* scheelite-type barium molybdate: r2SCAN+U calculated Eg (Li-filled) 1.81 eV
* (110) KPd4Sn2 surface (I4/mcm): r2SCAN meta-GGA (remark: on (110), next to Pd) ΔE‡_diss(CH4*, r²SCAN) 1.02 eV, kinetic barrier to dissociative adsorption of CH4 gas with the r2SCAN meta-GGA 0.911 eV, dissociative chemisorption energy of CH4 with fragments on neighbouring sites at the r²SCAN level 0.42 eV, r2SCAN TS energy for CH4 dissociation relative to the gas-phase molecule and clean surface 0.91 eV